Mg3Au2In (P4/mmm, #123) | DFT (PBEsol) | energy of formation: -0.44 eV per atom
ordered Si0.5Sn0.5 (I-4m2, #119), Ge_Sn center (next to 4 Sn), 20% Ge doping | r2SCAN meta-GGA | lattice constant a: 4.181 Å | lattice constant c: 29.67 Å | mean distance from the doped site to its 4 nearest neighbours: 2.617 Å | change in volume per atom: -4.189 %